Relaxed structures from a DFT study of a free-standing (101) film of 8 cation layers cut from polar orthorhombic (Pca21) Hf0.5Zr0.5O2; polar axis c, Hf and Zr in alternate planes, at -3% biaxial strain, bare

They can include metastable forms, forms that only their symmetry keeps from distorting, and reference structures, such as a clean host or a free molecule. Many lattices were held, and may come from another functional. Learned potentials proposed many of the starting structures, and made any amorphous part.

A film (8 Hf, 32 O and 8 Zr atoms), relaxed in r2SCAN+rVV10:
48
Lattice="4.8875 0 0 0 7.0851 0 0 0 29.6" pbc="T T F"
O 1.86 5.877 6.983
O 0.007 2.409 7.836
Zr 1.234 4.107 7.846
O 2.372 1.89 7.852
Hf 1.14 0.309 8.089
O 4.799 5.557 8.38
O 2.557 4.18 9.255
Zr 3.567 2.198 9.425
O 2.354 7.03 9.706
O 4.82 0.56 9.875
Hf 3.829 5.596 10.12
O 4.812 3.705 10.345
O 2.299 2.244 11.12
Zr 1.385 0.374 11.584
O 2.477 5.25 11.796
O 0.046 5.848 11.862
Hf 1.111 3.673 11.994
O 0.172 1.801 12.434
O 2.633 0.402 13.169
Zr 3.556 5.542 13.577
O 2.473 3.379 13.752
O 0.041 3.986 13.803
Hf 3.835 1.837 14.04
O 4.756 7.013 14.455
O 2.332 5.579 15.179
Zr 1.393 3.666 15.556
O 2.451 1.531 15.749
O 4.859 2.196 15.813
Hf 1.142 7.036 16.003
O 0.216 5.145 16.507
O 2.585 3.638 17.209
Zr 3.565 1.785 17.605
O 2.593 6.762 17.692
O 0.202 0.449 17.757
Hf 3.778 5.057 18.033
O 4.747 3.28 18.58
O 2.571 1.672 19.452
Zr 1.372 6.899 19.46
O 2.264 4.866 19.624
O 4.55 5.824 19.784
Hf 1.211 3.193 20.186
O 0.244 1.369 20.469
O 2.201 6.857 21.261
Hf 3.524 1.228 21.563
Zr 3.571 5.152 21.569
O 0.271 4.02 21.678
O 2.695 3.064 21.765
O 4.211 6.731 22.617

A film (8 Hf, 32 O and 8 Zr atoms), relaxed in r2SCAN+rVV10:
48
Lattice="4.8875 0 0 0 7.0851 0 0 0 29.5" pbc="T T F"
O 1.864 5.763 6.996
O 4.868 2.306 7.725
O 2.34 1.843 7.814
Zr 1.152 4.03 7.899
Hf 1.127 0.233 8.011
O 4.719 5.564 8.257
O 2.594 4.108 9.213
Zr 3.567 2.14 9.336
O 2.344 6.976 9.647
O 4.823 0.509 9.812
Hf 3.828 5.559 10.028
O 0.045 3.68 10.122
O 2.332 2.191 11.065
Zr 1.383 0.332 11.505
O 2.506 5.195 11.722
O 0.074 5.761 11.761
Hf 1.129 3.634 11.885
O 0.157 1.78 12.305
O 2.637 0.351 13.091
Zr 3.574 5.494 13.492
O 2.476 3.336 13.659
O 0.051 3.932 13.702
Hf 3.842 1.797 13.934
O 4.789 6.978 14.326
O 2.349 5.534 15.093
Zr 1.398 3.622 15.458
O 2.464 1.49 15.652
O 4.871 2.144 15.708
Hf 1.153 6.997 15.896
O 0.211 5.106 16.386
O 2.589 3.597 17.112
Zr 3.574 1.746 17.504
O 0.202 0.396 17.647
O 2.595 6.723 17.59
Hf 3.783 5.022 17.922
O 4.758 3.244 18.465
O 2.575 1.634 19.346
Zr 1.376 6.86 19.353
O 2.271 4.828 19.52
O 4.556 5.779 19.676
Hf 1.215 3.156 20.078
O 0.244 1.331 20.351
O 2.204 6.821 21.155
Hf 3.529 1.191 21.453
Zr 3.574 5.113 21.461
O 0.269 3.974 21.571
O 2.696 3.025 21.657
O 4.219 6.694 22.504

A film (8 Hf, 32 O and 8 Zr atoms), relaxed in r2SCAN+rVV10:
48
Lattice="4.8875 0 0 0 7.0851 0 0 0 29" pbc="T T F"
O 1.564 1.9 7.003
O 2.43 5.412 7.555
Zr 1.197 3.73 7.809
Hf 1.454 0.13 7.946
O 4.178 3.322 8.303
O 0.122 5.762 8.302
O 2.767 0.162 9.453
O 0.515 1.066 9.48
Hf 3.519 5.247 9.54
O 2.008 3.565 9.596
Zr 3.786 2.092 9.955
O 4.385 3.891 10.772
O 4.401 6.359 11.276
Zr 1.279 0.164 11.352
O 2.156 5.356 11.359
O 2.498 1.902 11.503
Hf 1.254 3.546 11.753
O 0.074 1.818 12.024
O 2.182 0.116 13.228
Zr 3.52 5.474 13.165
O 0.347 4.433 13.35
O 2.616 3.507 13.387
Hf 3.563 1.649 13.577
O 4.6 7.032 14.066
O 2.608 5.426 15.029
O 4.611 2.461 15.138
Zr 1.351 3.654 15.199
O 2.294 1.632 15.301
Hf 1.263 6.931 15.413
O 0.299 5.216 16.101
O 2.425 3.573 16.902
O 0.305 0.635 17.074
Zr 3.562 1.806 17.119
O 2.627 6.874 17.189
Hf 3.658 5.079 17.436
O 4.699 3.352 18.006
Zr 1.305 6.976 18.897
O 2.549 1.719 18.953
O 2.206 4.971 19.084
O 4.474 5.917 19.14
Hf 1.182 3.264 19.59
O 0.178 1.448 19.852
O 2.122 6.942 20.709
Hf 3.463 1.317 20.974
Zr 3.513 5.24 20.967
O 0.205 4.091 21.05
O 2.634 3.153 21.199
O 4.181 6.809 21.997

A film (8 Hf, 32 O and 8 Zr atoms), relaxed in r2SCAN+rVV10:
48
Lattice="4.8875 0 0 0 7.0851 0 0 0 28.7" pbc="T T F"
O 1.743 5.222 6.984
O 2.07 1.658 7.298
O 4.328 2.831 7.502
Hf 1.255 6.987 7.636
Zr 1.199 3.461 7.86
O 4.253 6.891 8.129
Zr 3.603 1.72 9.116
O 2.731 3.618 9.37
O 2.147 7.018 9.382
O 0.449 4.542 9.572
Hf 3.609 5.479 9.618
O 0.602 1.966 9.72
O 4.407 6.668 11.027
O 2.853 1.861 11.148
Hf 1.415 3.475 11.246
Zr 1.339 0.321 11.34
O 2.399 5.327 11.291
O 0.486 1.96 12.268
O 0.362 4.49 12.738
O 2.302 0.125 13.089
O 2.637 3.508 13.112
Zr 3.586 5.476 13.074
Hf 3.657 1.719 13.331
O 4.679 7.071 13.864
O 4.575 2.589 14.949
Zr 1.389 3.626 14.89
O 2.647 5.396 14.877
O 2.317 1.658 15.06
Hf 1.312 6.945 15.211
O 0.286 5.204 15.765
O 2.365 3.573 16.66
O 0.304 0.656 16.812
Zr 3.56 1.839 16.886
O 2.632 6.903 16.96
Hf 3.643 5.083 17.133
O 4.662 3.392 17.771
O 2.541 1.743 18.711
Zr 1.296 6.996 18.657
O 2.204 4.999 18.817
O 4.468 5.935 18.848
Hf 1.182 3.296 19.324
O 0.167 1.478 19.585
O 2.115 6.966 20.464
Hf 3.458 1.347 20.715
Zr 3.519 5.265 20.687
O 0.212 4.121 20.788
O 2.638 3.189 20.936
O 4.193 6.834 21.716
